Computed values

short-circuited Ru(0001)/Hf0.5Zr0.5O2(111)/Ru(0001) capacitor with a polar Pca2_1 film, thickness: 6 cation planes, alloy: ordered, electrodes: hcp Ru strained to the film, model: abrupt single-domain, P reference: cubic fluorite, top interface: +1/2 N per outermost cation, P direction: top to bottom
functional: r2SCAN+rVV10
remark: not checked against measurements; includes any change in the interface's reconstruction
energy change from the stoichiometric interface (relative to N2 at 0 K, uncorrected): -0.49 eV per N added

w-Al0.67Sc0.33N(0001) capacitor (Pt(111) electrodes, shorted, V = 0), 8 cation planes thick, ordered alloy with zigzag chains of the rarer cation, fcc Pt strained to fit the film, single domain, with 1 N added for each outermost cation at its top interface, polarized away from the top interface
functional: spin-polarized r2SCAN+rVV10 on geometries relaxed without spin
remark: not checked against measurements; an interface reacted; includes any change in the interface's reconstruction
energy change from the stoichiometric interface (relative to N2 at 0 K, uncorrected): 1.43 eV per N added

w-Al0.67Sc0.33N(0001) capacitor (Mo(110) electrodes, shorted, V = 0), 8 cation planes thick, ordered alloy with zigzag chains of the rarer cation, bcc Mo strained to fit the film, abrupt single-domain model, with 2/3 N added for each outermost cation at its top interface, polarized away from the top interface
functional: PBEsol with a finer k-mesh on r2SCAN+rVV10 geometries
remark: not checked against measurements; an electrode reconstructed; includes any change in the interface's reconstruction
energy change from the stoichiometric interface (relative to N2 at 0 K, uncorrected): -0.72 eV per N added

polar Pca2_1 Hf0.5Zr0.5O2(001) slab between the Ti faces of two TiN(111) electrodes shorted together, t = 8 cation layers, ordered alloy, B1 TiN strain-matched to the film, abrupt monodomain model, P = 0 for cubic fluorite, 1/2 excess N per outermost cation at the top interface, P pointing from bottom to top
functional: PBEsol with a finer k-mesh on r2SCAN+rVV10 geometries
remark: not checked against measurements; the reference film became distorted at an interface; includes any change in the interface's reconstruction
energy change from the stoichiometric interface (relative to N2 at 0 K, uncorrected): -3.50 eV per N added

w-Al0.67Sc0.33N(0001) capacitor (Al(111) electrodes, shorted, V = 0), 8 cation planes thick, ordered alloy with zigzag chains of the rarer cation, fcc Al strained to fit the film, abrupt single-domain model, with 2/3 N added for each outermost cation at its top interface, polarized toward the top interface
functional: RPBE on r2SCAN+rVV10 geometries
remark: not checked against measurements; an electrode reconstructed; an electrode reconstructed in the reference capacitor; includes any change in the interface's reconstruction
energy change from the stoichiometric interface (relative to N2 at 0 K, uncorrected): -1.83 eV per N added

short-circuited W(110)/Hf0.5Zr0.5O2(001)/W(110) capacitor with a polar Pca2_1 film, monodomain layer 8 cation planes thick, ordered cation sublattice, abrupt junctions, bcc W strained to be commensurate with the layer, P measured from cubic fluorite, N-rich upper interface (1/2 extra per outermost cation), polarized toward it
functional: RPBE on r2SCAN+rVV10 geometries
remark: not checked against measurements; includes any change in the interface's reconstruction
energy change from the stoichiometric interface (relative to N2 at 0 K, uncorrected): -1.43 eV per N added

capacitor at V = 0 (film: wurtzite Al0.67Sc0.33N (0001), both electrodes: TiN (111) with Ti termination), 8 cation planes thick, ordered alloy with zigzag chains of the rarer cation, rock-salt TiN strained to fit the film, abrupt single-domain model, with 2/3 N added for each outermost cation at its top interface, polarized toward the top interface
functional: PBEsol with a finer k-mesh on r2SCAN+rVV10 geometries
remark: not checked against measurements; the electrode is strained by up to 5.6%; includes any change in the interface's reconstruction
energy change from the stoichiometric interface (relative to N2 at 0 K, uncorrected): -2.51 eV per N added